Task: estimate the HSE06 hybrid DFT result for a nearest-neighbor Cl_{O}–Hf_{Zr} pair in m-ZrO2 (charge 0, spin 1/2, on the O site with 3 Zr at a mean 2.09 Å, about C1 symmetry, nucleus: Zr with 7 O at 2.03 to 2.32 Å, 4.02 Å from the atom with the most spin) (remark: hardly checked against measurements for such a metal; much of the isotropic part may be the PAW potential's error; the isotropic part is numerically unsure by about 3 MHz; the orbital term is left out, and may be large; the isotropic part lacks core polarization).
Answer: a_iso(⁹¹Zr) 4.16 MHz